Simulation summary

Within r2SCAN meta-GGA, O_i point defect near the interface of a-ZrO2 on a-Al2O3 (a-Al2O3, 2.7 Å from interface 1, neighbours 1 Al + 1 O at q = +2, 2 Al + 1 Zr at q = -2) (remark: one site in one model; the same calculation in HSE06 missed its lab check) is found to have a trap energy ET − EV for the +2/0 transition, with respect to the a-ZrO2 valence band of 0.54 eV.